Calculated properties

fluorine-terminated anatase TiO₂(101) (5.2 terminal F/nm², 5.2 bridging F/nm²), reacted SiH2I2 (split into FH2ISi (with F from the slab, with no bond to the surface) and I (on Ti)), surface coverage 0.86 nm⁻² by r2SCAN on r2SCAN+rVV10 geometries (remark: other products may be lower) => shift of the vacuum level by the adsorbate (relative to the adsorbate-free surface) -0.49 eV
clean (111) surface of Cu₂O, reacted B2H6 (rearranged), surface coverage 0.81 nm⁻² by r2SCAN on r2SCAN+rVV10 geometries (remark: another termination may be more stable; the surface is metastable, as it has a lower form; includes a rearrangement of the slab; other products may be lower) => shift of the vacuum level by the adsorbate (relative to the adsorbate-free surface) 0.23 eV
MgO(111) after surface hydroxylation, with 13.1 OH/nm² in bridging positions, intact adsorbed WF6, surface coverage 1.09 nm⁻² by r2SCAN on r2SCAN+rVV10 geometries (remark: at best metastable, as a reacted form is lower; a bond of the surface opens) => shift of the vacuum level by the adsorbate (relative to the adsorbate-free surface) 3.52 eV
Ge(100)-p(2×2) (clean, buckled dimers), intact adsorbed Zr(NMe2)4, surface coverage 0.78 nm⁻² by r2SCAN on r2SCAN+rVV10 geometries => shift of the vacuum level by the adsorbate (relative to the adsorbate-free surface) -1.32 eV
non-crystalline HfO₂ carrying 6.7 fluorine atoms per nm² of surface, reacted Si2Cl6 (split into Cl5FSi2 (with F from the slab, on Hf) and Cl (on Hf)), surface coverage 0.84 nm⁻² by r2SCAN on r2SCAN+rVV10 geometries (remark: one small patch, and a learned potential made the glass; the surface is metastable, as it has a lower form; other products may be lower) => shift of the vacuum level by the adsorbate (relative to the adsorbate-free surface) -0.44 eV
bare Si₀.₅Ge₀.₅(100) in the p(2×2) buckled-dimer reconstruction, reacted AlMe2(OiPr) (split into C4H10AlO (on Ge and Si) and CH3 (on Si)), surface coverage 0.82 nm⁻² by r2SCAN on r2SCAN+rVV10 geometries (remark: one random arrangement of the alloy; other products may be lower) => shift of the vacuum level by the adsorbate (relative to the adsorbate-free surface) -1.13 eV
(1̄11)-oriented monoclinic ZrO₂ after surface hydroxylation (4.5 × 10¹⁴ OH/cm² in bridging sites), intact adsorbed Pt(MeCp)Me3, surface coverage 0.75 nm⁻² by r2SCAN on r2SCAN+rVV10 geometries => shift of the vacuum level by the adsorbate (relative to the adsorbate-free surface) 0.01 eV
amorphous SiO₂ surface at a coverage of 4.1 Si-CH₃ groups per nm², reacted atomic N (turned into CH3N (with CH3 from the slab, on Si)), surface coverage 0.69 nm⁻² by r2SCAN on r2SCAN+rVV10 geometries (remark: one small patch, and a learned potential made the glass; other products may be lower) => shift of the vacuum level by the adsorbate (relative to the adsorbate-free surface) 0.15 eV